First-principles data

Compound; Space group; System; Method; Remark; Maximum spin magnetic moment on a single atom [μ_B]
willemite-II trisilicon tetranitride; -; C_N defect, site fraction 1/16; DFT (LDA); -; 0.662
MnSe; R-3m; -; DFT-r2SCAN; -; 4.360
Fe1 Ni1 Sb1; R3m; -; PBEsol+U; -; 3.318
protactinium(IV) bromide(101); I41/amd; 5.9 Å slab; DFT-r2SCAN; -; 0.924
boron monoarsenide; -; C_As defect in a sheet, site fraction 1/16; DFT-r2SCAN; -; 0.021
Co1 Nb1 Sn1; I-4m2; Fe_Co defect, -1.5% biaxial strain in the (001) plane, 1/8 doping; WC; -; 0.764
Cl1 Fe1 O3 Sr2(100); P4/nmm; 7.7 Å slab; HSEsol; "not the ground state; doubtful: differences from other cells or methods may come from unequal k-meshes, smearings or other settings"; 3.884
ordered Mg0.75Zn0.25Te; P-43m; Cl_Te defect, site fraction 1/16; PBE0; -; 0.078